Calculated properties

When TiNiAl (Cmcm, No. 63) is calculated with r²SCAN, the max. atomic moment is 0.76 μ_B, the μ_0M is 0.30 T, the magnitude of the spin polarization at the Fermi level is 22 % and the E(lowest non-FM order) − E(FM) is 12 meV per magnetic atom.